Computed values

Formula & Symmetry & System & Theory & Remark & Result \\
\hline
RuCo2Ga & Fm-3m & lattice fixed to that of FeCo2Ga & r²SCAN & without LO-TO splitting & top optical phonon 285 cm-1 \\
BaPdSi2Ge & Fmm2 & - & vdW-DF2 & - & density of states within about 0.4 eV of the Fermi level 0.391 states/eV per atom; energy of mixing from BaPdSi3 and BaPdGe3 in the I4mm structure 11.14 meV/atom \\
Pt2GeO6 & C2/m & - & LDA+U & - & mean electron mass 0.87 m_e \\
Hf2NbAs & P4/mmm & - & r²SCAN & - & density of states within about 0.2 eV of the Fermi level 0.511 states/eV per atom; mean Fermi velocity 4.480 10⁵ m/s \\
ScGeSb & P4/nmm & - & PBEsol & without LO-TO splitting & top optical phonon 226 cm-1 \\
Li2BiIO6 & Fm-3m & - & MACE-MPA-0 (machine-learned potential) & - & volume 14.6 Å³/atom \\
SnSi3O8 & Cmmm & lattice fixed to that of GeSi3O8 & r²SCAN & - & computed band gap 5.47 eV \\
Ga6SbAs5 & Cm & - & PBEsol & without LO-TO splitting & top optical phonon 265 cm-1 \\
CaMg5P4 & P-3m1 & - & r²SCAN & without LO-TO splitting & top optical phonon 359 cm-1 \\
ZnBr2 & P42/nmc & - & HISS & - & computed band gap 4.86 eV \\
CsLiCdSe2 & I-4m2 & - & PBEsol & doubtful: two programs disagree under PBEsol & highest zone-centre vibration of the computed cell 329.4 cm⁻¹ \\
HfTi3O8 & C222 & - & r²SCAN & without LO-TO splitting & top optical phonon 843 cm-1 \\
LaInAl & P63/mmc & - & PBEsol & - & energy of formation -0.49 eV/atom \\
RbScO2 & I-42d & - & GW (G0W0@HSE06) & - & computed band gap 5.71 eV \\
RuAlCl6 & R-3m & - & optB88-vdW & not the ground state & largest spin moment on one atom 0.754 μB \\
Na2AlGaSe4 & I-4 & - & PBEsol & - & static permittivity 9.0 \\
Ta2WCN2 & Pm & - & PBEsol & - & bulk modulus 331 GPa \\
Sc4Pd3PtBi4 & P-43m & - & PBEsol & without LO-TO splitting & top optical phonon 223 cm-1 \\
Si7C & Pmm2 & - & HSE06 & - & computed smallest direct gap 0.265 eV \\
Mg2HgS3 & Cc & - & PBEsol+D3 & - & mean electron mass 0.21 m_e \\
Cs2MgGeCl6 & Fm-3m & lattice fixed to that of Cs2CdGeCl6 & HSE06 & - & mean distance to the nearest neighbour 2.828 Å; mean distance from the Mg site to its 6 nearest neighbours 2.578 Å \\
HfZrCu & P4/mmm & lattice fixed to that of HfTiCu & HSE06 & - & density of states within about 0.2 eV of the Fermi level 0.382 states/eV per atom \\
Y6Cr2InN3 & C2/m & - & LDA & not the ground state; doubtful: it includes the strain energy of another functional's geometry & energy of formation -0.87 eV/atom \\
K2MgGeTe4 & I-42m & - & PBEsol & - & mean electron mass 0.32 m_e \\
Ti2N2Se & P-3m1 & - & PBEsol & - & volume 12.6 Å³/atom \\
AuAs & Cmcm & - & SOGGA & - & density of states within about 0.2 eV of the Fermi level 0.350 states/eV per atom; mean Fermi velocity 6.721 10⁵ m/s; Drude plasma energy (mean over directions) 5.250 eV; resistivity times mean free path, ρλ (mean over directions) 15.61 10⁻¹⁶ Ω m² \\
C2INO & P-1 & lattice fixed to that of C2BrNO & r²SCAN+D3(BJ) & - & computed smallest direct gap 1.886 eV \\
Pd2AuCu3 & P4/mmm & - & PBEsol & without LO-TO splitting & top optical phonon 221 cm-1 \\
Al2In2N2PAs & Pmm2 & - & r²SCAN & without LO-TO splitting & top optical phonon 567 cm-1 \\
MgLuCu2 & Fm-3m & - & SevenNet-l3i5 (machine-learned potential) & - & longitudinal speed of sound in a polycrystal 3.895 km/s; transverse speed of sound in a polycrystal 1.908 km/s; elastic Debye temperature 247.2 K \\
Y3AlN & Pm-3m & - & LDA & - & bulk modulus 101 GPa \\
GaAlAsN & R3m & - & r²SCAN & - & density of states within about 0.2 eV of the Fermi level 0.068 states/eV per atom \\